First-principles data

Formula, System, Theory, Remark, Mg 3s character of the added electron's orbital in the geometry-optimised anion [%], C 2p character of the added electron's orbital in the geometry-optimised anion [%], C 2s character of the added electron's orbital in the geometry-optimised anion [%], Weight of the relaxed anion's excess-electron orbital outside the span of the occupied free-atom shells [%], Root-mean-square orbital radius r_rms of the excess electron (relaxed anion) [angstrom]
gaseous MgCp(vinyl), name: (cyclopentadienyl)(vinyl)magnesium, ωB97M-V//ωB97X-D3(BJ), the ion is at best metastable, 46, 7, 6, 40, 3.1